Computed values

baddeleyite (ZrO₂), point defect Tiᵢ, in the lowest form on its migration path by HSE06 (remark: a rival form or path lies close; not checked against measurements) → lowest principal value of the defect elastic dipole, q = +4, Fermi energy at the valence-band maximum (expansion positive) 5.5 eV, second-largest principal value of the elastic dipole tensor P_ij at q = +4 with the Fermi level at the valence band edge (positive sign for expansion) 21.6 eV, largest principal value of the elastic dipole tensor in charge state +4 with the Fermi level at the VBM (positive for lattice expansion) 28.8 eV
AlN, point defect Auᵢ, in the lowest form on its migration path by r2SCAN (remark: not checked against measurements) → lowest principal value of the defect elastic dipole, q = +1, Fermi energy at the valence-band maximum (expansion positive) 16.6 eV, second-largest principal value of the elastic dipole tensor P_ij at q = +1 with the Fermi level at the valence band edge (positive sign for expansion) 20.5 eV, largest principal value of the elastic dipole tensor in charge state +1 with the Fermi level at the VBM (positive for lattice expansion) 40.2 eV
diamond (C), point defect Ir_C, in its lowest form at each charge by r2SCAN → lowest principal value of the defect elastic dipole, q = -1, Fermi energy at the valence-band maximum (expansion positive) 36.3 eV, second-largest principal value of the elastic dipole tensor P_ij at q = -1 with the Fermi level at the valence band edge (positive sign for expansion) 36.3 eV, largest principal value of the elastic dipole tensor in charge state -1 with the Fermi level at the VBM (positive for lattice expansion) 51.0 eV
4H-SiC (P63mc), C on Si's site, in its lowest form at each charge by HSE06 (remark: not checked against measurements) → lowest eigenvalue of the elastic dipole tensor in charge state 0 (positive for lattice expansion) -14.7 eV, second-largest principal component of the elastic dipole tensor for charge state 0 (positive if the defect expands the lattice) -14.7 eV, largest principal value of the elastic dipole tensor in charge state 0 (positive for lattice expansion) -14.4 eV
alpha-Al2O3 (R-3c), N on O's site, in its lowest form at each charge by HSE06 (remark: the spin is unsure; not checked against measurements) → lowest principal value of the defect elastic dipole, q = +1, Fermi energy at the valence-band maximum (expansion positive) -0.5 eV, second-largest principal value of the elastic dipole tensor P_ij at q = +1 with the Fermi level at the valence band edge (positive sign for expansion) 6.6 eV, largest principal value of the elastic dipole tensor in charge state +1 with the Fermi level at the VBM (positive for lattice expansion) 11.6 eV
monoclinic HfO₂ (#14), Ti_Hf–F_O complex, in its lowest form at each charge by r2SCAN (remark: not checked against measurements) → lowest principal value of the defect elastic dipole, q = +1, Fermi energy at the valence-band maximum (expansion positive) -11.2 eV, second-largest principal value of the elastic dipole tensor P_ij at q = +1 with the Fermi level at the valence band edge (positive sign for expansion) -5.0 eV, largest principal value of the elastic dipole tensor in charge state +1 with the Fermi level at the VBM (positive for lattice expansion) -3.5 eV
β-Ga2O3 (C2/m), N on O's site next to a vacancy of O, in its lowest form at each charge by DD-r2SCAN (remark: the supercell may bias an open shell's anisotropy; not checked against measurements) → lowest principal value of the defect elastic dipole, q = +2, Fermi energy at the valence-band maximum (expansion positive) 5.9 eV, second-largest principal value of the elastic dipole tensor P_ij at q = +2 with the Fermi level at the valence band edge (positive sign for expansion) 8.7 eV, largest principal value of the elastic dipole tensor in charge state +2 with the Fermi level at the VBM (positive for lattice expansion) 11.3 eV
beta-Si3N4 (P63/m), vacancy of N next to a vacancy of Si, in its lowest form at each charge by HSE06 (remark: the supercell may bias an open shell's anisotropy; not checked against measurements) → lowest eigenvalue of the elastic dipole tensor in charge state 0 (positive for lattice expansion) 5.1 eV, second-largest principal component of the elastic dipole tensor for charge state 0 (positive if the defect expands the lattice) 7.9 eV, largest principal value of the elastic dipole tensor in charge state 0 (positive for lattice expansion) 15.9 eV
Ru, Vac_Ru–Nb_Ru complex, in the lowest form on its migration path by PBEsol (remark: a rival form or path lies close; this method missed its lab check) → lowest principal elastic dipole moment (positive sign: defect expands the lattice) -3.6 eV, second-largest principal component of the elastic dipole tensor (positive if the defect expands the lattice) -1.5 eV, maximum eigenvalue of the elastic dipole tensor P_ij (positive = expansive) 2.2 eV
hcp Co, Vac_Co–Ti_Co complex, in the lowest form on its migration path by RPBE (remark: a rival form or path lies close; this method missed its lab check) → lowest principal elastic dipole moment (positive sign: defect expands the lattice) -1.5 eV, second-largest principal component of the elastic dipole tensor (positive if the defect expands the lattice) -0.8 eV, maximum eigenvalue of the elastic dipole tensor P_ij (positive = expansive) 3.4 eV
hexagonal close-packed Ti, point defect Bᵢ, in the lowest form on its migration path by RPBE (remark: the same calculation in PBEsol missed its lab check) → lowest principal elastic dipole moment (positive sign: defect expands the lattice) 5.6 eV, second-largest principal component of the elastic dipole tensor (positive if the defect expands the lattice) 5.6 eV, maximum eigenvalue of the elastic dipole tensor P_ij (positive = expansive) 8.9 eV
alpha-quartz SiO₂ (#154), Fᵢ–F_O complex, in its lowest form at each charge by r2SCAN (remark: the pair may not be bound; not checked against measurements) → lowest principal value of the defect elastic dipole, q = -2, Fermi energy at the valence-band maximum (expansion positive) 2.8 eV, second-largest principal value of the elastic dipole tensor P_ij at q = -2 with the Fermi level at the valence band edge (positive sign for expansion) 5.0 eV, largest principal value of the elastic dipole tensor in charge state -2 with the Fermi level at the VBM (positive for lattice expansion) 7.0 eV